Computed values

Calculations on Ca2MgPAs [Cmc21] with PET-MAD-S 1.6+D3(BJ) (machine-learned potential) yield a V/N of 23.9 Å^3/atom.
Calculations on a (101)-oriented surface of tetragonal Pd₂Ge [I4/mmm] (13.3 Å slab) with MGGAC yield a WF of 4.55 eV.
With r2SCAN meta-GGA, we obtain for Rh(Sr) (10-fold site) in palmierite-type strontium orthovanadate (sublattice concentration 1/6) (remark: doubtful: differences from other cells or methods may come from unequal k-meshes, smearings or other settings) a largest on-site spin moment of 2.207 Bohr magnetons.
With r2SCAN meta-GGA, we obtain for tetragonal Al₅CuRu₄ [P4/m] an electronic density of states near the Fermi level (within about 0.2 eV) of 0.267 states/eV per atom.
With sX-LDA, we obtain for a (110)-oriented surface of tetragonal In₂GeS [I-42d] (8.5 Å slab) an electron affinity χ of 4.00 eV.
With GW (G₀W₀@r2SCAN), we obtain for neutral V(Se) in rhombohedral ordered Mg₀.₂₅Cd₀.₇₅Se₀.₂₅Te₀.₇₅ [R3m] (32-atom supercell) a calculated largest eigenvalue gap in the neighborhood of the Fermi level of 1.795 eV and a calculated E_LUMO − E_HOMO of 1.795 eV.
With r2SCAN meta-GGA, we obtain for Fe(In) in trigonal InSiTe₃ [P-31m] (sublattice concentration 1/6) (remark: doubtful: it includes the strain energy of another functional's geometry) a substitutional energy of 1.42 eV.
With TASK, we obtain for neutral V(Al) (site 5 of 6) in monoclinic alumina [Pm] (30-atom supercell) a net magnetic moment of the simulation cell (spin only) of 3 Bohr magnetons and a largest on-site spin moment of 0.672 Bohr magnetons.
With PET-OMAD-S (machine-learned potential), we obtain for a neutral S-on-Pb antisite in Pb2Sn2S3Te [P-1] (32-atom cell, from the pure elements) a defect formation energy of 1.83 eV.
With HSE06 hybrid DFT, we obtain for a (10-11)-oriented surface of AlB2-type scandium diboride [P6/mmm] (8.5 Å slab) (remark: doubtful: it includes the strain energy of another functional's geometry) a surface energy per unit area of 2.53 J m-2.
With HSE06 hybrid DFT, we obtain for neutral Bᵢ in orthorhombic Mo₃Ti₅ [Pmm2] (32-atom host supercell, Mo-rich regime) (remark: doubtful: it includes the strain energy of another functional's geometry) a defect formation energy of -0.43 eV.
With HISS, we obtain for WNi7 [P-6m2] an electronic density of states near the Fermi level (within about 0.4 eV) of 0.468 states/eV per atom.